r2SCAN+rVV10 gives Sc3PdNi2 (P4/mmm) an electronic density of states near the Fermi level (within about 0.2 eV) of 0.577 states/eV per atom.